Crystal & Symmetry & System & Theory & Result \\
\hline
SrSnH6 & R-3 & - & r2SCAN & lattice constant a 6.890 Å; lattice constant c 6.664 Å; density 3.862 g/cm³; mean distance to the nearest neighbour 1.944 Å; mean distance from Sn to its 6 nearest neighbours 1.854 Å \\
tetragonal Mg4SnSb & No. 123 & - & r2SCAN & lattice constant a 4.784 Å; lattice constant c 6.874 Å; density 3.563 g/cm³; mean distance to the nearest neighbour 2.924 Å; shortest distance between two atoms 2.913 Å \\
tetragonal Hf2Rh2Au & No. 127 & - & PBEsol & lattice constant a 7.354 Å; lattice constant c 3.197 Å; density 14.60 g/cm³; mean distance to the nearest neighbour 2.669 Å; shortest distance between two atoms 2.621 Å \\
cubic PtAg3 & No. 221 & Zn_Ag center, substituted fraction x = 1/24 & r2SCAN & lattice constant a 4.043 Å; mean distance from the doped site to its 12 nearest neighbours 2.824 Å; change in volume per atom -0.665 % \\